First-principles data

hexagonal lanthanum sesquioxide [P-3m1, No. 164] / PBEsol / c33 134.0 GPa / c44 64.80 GPa / Poisson's ratio (Hill) 0.341 / aggregate compressional wave velocity VP 5.191 km/s / transverse sound velocity vt of the polycrystalline aggregate 2.549 km/s / Debye temperature ΘD from the average sound velocity 338.6 K [expt.: Debye temperature = 433 K]
TiZrVN3 [I4mm, No. 107] / PBEsol / c33 515.2 GPa / c44 118.7 GPa / Poisson's ratio (Hill) 0.263 / aggregate compressional wave velocity VP 8.742 km/s / transverse sound velocity vt of the polycrystalline aggregate 4.957 km/s / Debye temperature ΘD from the average sound velocity 760.3 K
Sc2GaN3 [I4/mmm] / PBEsol / c33 368.0 GPa / c44 156.2 GPa / Poisson's ratio (Hill) 0.219 / aggregate compressional wave velocity VP 8.792 km/s / transverse sound velocity vt of the polycrystalline aggregate 5.274 km/s / Debye temperature ΘD from the average sound velocity 789.2 K
ZrNb3N4 [P-6m2, No. 187] / PBEsol / c33 650.6 GPa / c44 179.6 GPa / Poisson's ratio (Hill) 0.244 / aggregate compressional wave velocity VP 8.413 km/s / transverse sound velocity vt of the polycrystalline aggregate 4.897 km/s / Debye temperature ΘD from the average sound velocity 733.4 K